First-principles data

Calculations on yttrium pentaphosphide (YP₅) (P2₁/m) (+1% axial strain in the [100] direction) with M06-2X yield a calculated direct band gap of 3.460 eV.

Calculations on cadmium(II) sulfide (CdS) (R3m) (-1.5% axial strain in the [11̄00] direction) with LDA yield a calculated direct band gap of 1.161 eV. Experimentally, unstrained CdS (P63mc) has a band gap of 2.5 eV (298 K).

Calculations on SnSc6Te10 (R-3m) (+3% biaxial strain in the (0001) plane) with M08-HX yield a calculated direct band gap of 3.579 eV.

Calculations on alpha-arsenic(III) telluride (+1% axial strain in the [001] direction) with r2SCAN+D3(BJ) yield a calculated direct band gap of 0.651 eV. When unstrained As2Te3 (C2/m) is measured, the band gap is 1.0 eV (298 K).